tetragonal Sn2GeSiO8 (I-4, tetragonal) by PBEsol => formation energy -1.92 eV/atom
CsCoAlF6 (Imma) by PBE+U => formation energy -3.26 eV/atom
Ag4In7Sb (R3m) by rSCAN (remark: doubtful: it includes the strain energy of another functional's geometry) => formation energy -0.03 eV/atom
tetragonal ScCu2 (I4/mmm, tetragonal) by r2SCAN => formation energy -0.25 eV/atom
tetragonal Pb2HfTiO6 (P4/mmm, tetragonal) by PBE => formation energy -2.42 eV/atom
trigonal AlBNP (P3m1, trigonal) by PBE+D3 => formation energy -0.83 eV/atom
orthorhombic Pb4Te3S (Cmmm, orthorhombic) by WC (remark: doubtful: it includes the strain energy of another functional's geometry) => formation energy -0.21 eV/atom
Cd2ZnSeTe2 (P3m1) by r2SCAN+rVV10 (remark: doubtful: it includes the strain energy of another functional's geometry) => formation energy -0.57 eV/atom
orthorhombic ScVNb2O8 (C222, orthorhombic) by MS2 (remark: doubtful: it includes the strain energy of another functional's geometry) => formation energy -2.97 eV/atom
tetragonal Be3CoO4 (I-42m, tetragonal) by r2SCAN+rVV10 => formation energy -2.44 eV/atom
cubic InAlSb2 (F-43m, cubic) by TPSS (remark: doubtful: it includes the strain energy of another functional's geometry) => formation energy -0.08 eV/atom
tetragonal ZnSn3O4 (P4mm, tetragonal) by optB88-vdW => formation energy -1.40 eV/atom